An O atom (bonded to 2 In and 2 Ga at 1.91 to 2.38 Å) in amorphous indium gallium zinc oxide with an atomic ratio of In:Ga:Zn = 1:2:1 (non-defective cell, melt-quench realization 5) was studied in DFT (r2SCAN) (remark: such values missed their lab check; a learned potential made the glass), where its ¹⁷O NMR quadrupolar coupling parameter C_Q equals 3.94 MHz and its quadrupole asymmetry parameter η equals 0.81. An O atom (bonded to 3 Ga at 1.86 to 1.91 Å) in indium gallium oxide (amorphous, 1 In per 5 Ga) (non-defective cell, melt-quench realization 5) was studied in DFT (r2SCAN) (remark: such values missed their lab check; a learned potential made the glass), where its ¹⁷O NMR quadrupolar coupling parameter C_Q equals 5.53 MHz and its quadrupole asymmetry parameter η equals 0.43. An O atom (bonded to 2 Ga and 1 Zn; 2.71 Å from the defect) at interstitial H (charge +1; as a hydroxyl; nearest metals Ga at 2.3 Å, Ga at 2.4 Å, Ga at 2.6 Å, Ga at 3.3 Å and Ga at 3.3 Å) in gallium zinc oxide (amorphous, 2 Ga per 1 Zn) was studied in HSE06 on r2SCAN geometries (remark: such values missed their lab check; a learned potential made the glass; the sign means little, as η is near 1), where its ¹⁷O NMR quadrupolar coupling parameter C_Q equals -4.25 MHz. Within HSE06 on r2SCAN geometries, an O atom (bonded to 1 Ga and 2 Zn; 2.43 Å from the defect) at interstitial H (charge -1; as H on metal; nearest metals Zn at 1.6 Å, Zn at 1.8 Å, Ga at 2.9 Å, Zn at 3.2 Å and Zn at 3.3 Å) in gallium zinc oxide (amorphous, 1 Ga per 1 Zn) (remark: such values missed their lab check; a learned potential made the glass; usually not the lowest form at this charge) is found to have a ¹⁷O NMR quadrupolar coupling parameter C_Q of 4.56 MHz. Within LAK on r2SCAN geometries, an O atom (bonded to 2 Ga and 1 Zn; to 2 Ga and 2 Zn without the defect; 1.22 Å from the defect) at an O vacancy with one H 2.1 Å away (charge +1; as H on metal; the missing O was bonded to 3 Ga; the metals nearest to the vacant site are Ga at 1.9 Å, Ga at 2.2 Å, Ga at 2.4 Å, Zn at 2.6 Å and Zn at 2.7 Å) in gallium zinc oxide (amorphous, 1 Ga per 2 Zn) (remark: such values missed their lab check; a learned potential made the glass) is found to have a ¹⁷O NMR quadrupolar coupling parameter C_Q of 4.44 MHz. An O atom (bonded to 2 In and 2 Ga; 2.31 Å from the defect) at an O vacancy holding one H (charge -1; as H on metal; the missing O was bonded to 1 In and 2 Ga; nearest metals Ga at 1.7 Å, Ga at 1.9 Å, In at 1.9 Å, In at 3.2 Å and In at 3.3 Å) in indium gallium oxide (amorphous, 2 In per 1 Ga) was studied in LAK on r2SCAN geometries (remark: such values missed their lab check; a learned potential made the glass; it may ionize in a larger cell; metals trap two of the electrons, and in HSE06 such forms are almost never as stable as charge +1; the sign means little, as η is near 1), where its ¹⁷O NMR quadrupolar coupling parameter C_Q equals -2.14 MHz. Within DFT (r2SCAN), an O atom (bonded to 3 Ga; 2.25 Å from the defect) at interstitial H (charge -1; as H on metal; nearest metals Ga at 1.6 Å, Ga at 2.3 Å, Ga at 2.5 Å, Ga at 2.7 Å and Ga at 3.0 Å) in amorphous indium gallium zinc oxide with an atomic ratio of In:Ga:Zn = 2:3:1 (remark: such values missed their lab check; a learned potential made the glass; usually not the lowest form at this charge) is found to have a ¹⁷O NMR quadrupolar coupling parameter C_Q of 5.45 MHz and a quadrupole asymmetry parameter η of 0.53. An O atom (bonded to 3 Ga; 3.99 Å from the defect) at an O vacancy (charge 0; the missing O was bonded to 3 In and 1 Ga; nearest metals In at 1.7 Å, Ga at 2.1 Å, In at 2.3 Å, In at 2.4 Å and Ga at 3.0 Å) in indium gallium oxide (amorphous, 1 In per 2 Ga) was studied in LAK on r2SCAN geometries (remark: such values missed their lab check; a learned potential made the glass), where its ¹⁷O NMR quadrupolar coupling parameter C_Q equals 4.80 MHz. An O atom (bonded to 3 In and 1 Zn; 3.91 Å from the defect) at an O vacancy (charge 0; the missing O was bonded to 4 In; nearest metals In at 1.4 Å, In at 2.0 Å, In at 2.4 Å, In at 2.8 Å and Zn at 3.7 Å) in indium zinc oxide (amorphous, 2 In per 1 Zn) was studied in DFT (r2SCAN) (remark: such values missed their lab check; a learned potential made the glass; the sign means little, as η is near 1), where its ¹⁷O NMR quadrupolar coupling parameter C_Q equals -3.22 MHz and its quadrupole asymmetry parameter η equals 0.97. An O atom (bonded to 1 In and 2 Ga; 3.31 Å from the defect) at an O vacancy holding one H (charge +1; as H on metal; the missing O was bonded to 1 In, 1 Ga and 2 Zn; nearest metals Zn at 1.9 Å, Zn at 1.9 Å, In at 2.2 Å, Ga at 2.5 Å and Ga at 3.6 Å) in amorphous indium gallium zinc oxide with an atomic ratio of In:Ga:Zn = 1:4:1 was studied in LAK on r2SCAN geometries (remark: such values missed their lab check; a learned potential made the glass), where its ¹⁷O NMR quadrupolar coupling parameter C_Q equals 4.59 MHz. An O atom (bonded to 2 In and 1 Ga; 2.86 Å from the defect) at an O vacancy (charge +2; the missing O was bonded to 3 In; nearest metals In at 2.5 Å, In at 2.6 Å, In at 2.9 Å, Ga at 3.1 Å and In at 3.2 Å) in amorphous In-Ga oxide (In:Ga = 3:1) was studied in LAK on r2SCAN geometries (remark: such values missed their lab check; a learned potential made the glass; includes a lasting rearrangement of the glass), where its ¹⁷O NMR quadrupolar coupling parameter C_Q equals 5.97 MHz. An O atom (bonded to 3 Ga at 1.80 to 1.91 Å) in gallium zinc oxide (amorphous, 5 Ga per 1 Zn) (non-defective cell, melt-quench realization 3) was studied in HSE06 on r2SCAN geometries (remark: such values missed their lab check; a learned potential made the glass), where its ¹⁷O NMR quadrupolar coupling parameter C_Q equals 5.54 MHz.